Calculated properties

[DFT-LDA] (11-20)-oriented Ni7Co2 surface [P-31m], 4.2 Å film (remark: doubtful: it includes the strain energy of another functional's geometry): surface energy = 3.24 J/m²
[DFT (PBEsol)] ordered Mg0.5Hg0.5S [Cm]: formation energy = -0.81 eV per atom
[r2SCAN meta-GGA] Ge3SiC [Cm], N_C (next to 3 Ge and 1 Si), 1 in 6: lattice constant a = 11.98 Å, lattice constant b = 3.730 Å, lattice constant c = 8.955 Å, mean distance from the doped site to its 4 nearest neighbours = 2.116 Å, change in volume per atom = 0.390 %
[DFT (PBEsol)] CrWN2 [Cm], neutral Cr-on-N antisite (site 1 of 2), 32-atom cell, from the pure elements: formation energy = 4.25 eV
[r2SCAN meta-GGA] Ca4RhAu3 [R-3m]: lattice constant a = 5.027 Å, lattice constant c = 24.68 Å
[DFT (PBEsol)] OsRb2O2F4 [C2/m] (remark: doubtful): mean electron effective mass = 4.02 electron masses
[r²SCAN+D3(BJ)] InSbSe [Cm]: volume = 33.6 Å³ per atom
[r²SCAN+SOC] (010)-oriented TlRbCsSb surface [Imm2], 9.3 Å film: ionization potential = 1.98 eV
[r2SCAN meta-GGA] Ca2Mg5Y [I4/mmm], (100) surface, 10.7 Å film: density of states within about 0.2 eV of the Fermi level = 0.704 states/eV per atom
[r2SCAN meta-GGA] Zn6TiZr5 [Cmmm]: volume = 17.8 Å³ per atom
[DFT (PBEsol)] AgLi2PSe4 [I-42m]: mean electron effective mass = 0.40 electron masses
[MS-PBEl] MoW2TaAs6 [Cm], neutral Ta_W (6-fold site), 30-atom cell: density of states within about 0.4 eV of the Fermi level = 0.413 states/eV per atom
[HSE06 hybrid DFT] ordered ZnS0.625Te0.375 [Cm], neutral Vac_S (site 4 of 5), 32-atom cell: mean outward shift of the defect site's first shell of neighbours = 0.061 Å, largest shift of a host atom = 0.677 Å
[HSE06 hybrid DFT] V2WTaS8 [Pmm2], neutral Ta_V (site 2 of 2), 24-atom cell (remark: doubtful: the cells may be in different spin or electronic states, so their differences needn't come from the stated change): net spin moment of the cell = 4.495 μB
[vdW-DF3-opt1] (100)-oriented ordered In0.6Ga0.2Al0.2Sb surface [Imm2], 4.5 Å film: electron affinity = 4.10 eV
[HSE06 hybrid DFT] YSc2Ag3S6 [P31m]: shear modulus (Hill average) = 22.78 GPa, Young's modulus (Hill average) = 61.27 GPa, energy of mixing from YAgS2 and ScAgS2 in the P3m1 structure = 6.147 meV/atom, Poisson's ratio (Hill average) = 0.345, longitudinal speed of sound in a polycrystal = 4.668 km/s, transverse speed of sound in a polycrystal = 2.272 km/s
[HSEsol] ZnPtIrMg [F-43m], neutral N_i, 32-atom cell: density of states within about 0.4 eV of the Fermi level = 0.271 states/eV per atom
[DFT (PBEsol)] Cu4InGaAl2S8 [Amm2]: volume = 18.7 Å³ per atom
[r2SCAN meta-GGA] ordered YPt5Al0.5Ga1.5 [Amm2]: density of states within about 0.4 eV of the Fermi level = 0.237 states/eV per atom, energy of mixing from YPt5Al2 and YPt5Ga2 in the I4/mmm structure = 0.596 meV/atom
[r2SCAN meta-GGA] PtVNb14 [P4/mmm], neutral Pt_Nb (site 2 of 5), 32-atom cell: density of states within about 0.4 eV of the Fermi level = 0.913 states/eV per atom
[vdW-DF3-opt1] Pt4S4Se3Te [P3m1], neutral H interstitial, 36-atom cell: density of states within about 0.4 eV of the Fermi level = 0.256 states/eV per atom
[BLYP] (110)-oriented Al2NiNb surface [P4/mmm], 6.0 Å film: density of states within about 0.2 eV of the Fermi level = 0.678 states/eV per atom
[MACE-MPA-0 (machine-learned potential)] Cr3K2CsTe6 [C2/m]: shear modulus (Hill average) = 19.04 GPa, Young's modulus (Hill average) = 47.54 GPa, highest zone-centre vibration of the computed cell = 221.3 cm⁻¹, energy of mixing from CsCrTe2 and KCrTe2 in the R-3m structure = 8.340 meV/atom, Poisson's ratio (Hill average) = 0.248, longitudinal speed of sound in a polycrystal = 3.380 km/s
[HSEsol] RuPdGa2 [P4/mmm], (110) surface, 4.3 Å film: work function = 4.91 eV